Computed values

With DFT (r2SCAN), we obtain for an Al3CoLu2(10-10) slab in P63/mmc, No. 194 (Lu2Al termination above 2 Al) a sphere-integrated magnetic moment of the topmost cobalt atoms of 0.82 μB.